First-principles data

Calculations on NaMoIn2F6 (P4/mmm) (P4/mmm order with 67% unlike pairs) with DFT (PBEsol) yield a volume of 15.7 Å³/atom. With r2SCAN meta-GGA, we obtain for RhSnTe (P2_1/c, No. 14) (+1.5% equibiaxial strain in (010)) a volume of 23.1 Å³/atom. With MACE-MPA-0 (machine-learned potential), we obtain for Sn3Ge2Si3 (P3m1) (at 1 GPa) a volume of 25.9 Å³/atom. With DFT (PBEsol), we obtain for RbNCO (R3m) a volume of 22.7 Å³/atom. Calculations on Na2SnTe3 (Cmc2_1, No. 36) with PET-MAD-S 1.6 (machine-learned potential) yield a volume of 39.0 Å³/atom. Calculations on AuAg (Pm-3m) with PET-MAD-S 1.6 (machine-learned potential) yield a volume of 17.8 Å³/atom. With MACE-MPA-0 (machine-learned potential), we obtain for YAgSSe (P2_1, No. 4) (6 GPa) a volume of 21.4 Å³/atom. Calculations on BeHgCdS3 (Imm2, No. 44) with r2SCAN meta-GGA yield a volume of 21.5 Å³/atom.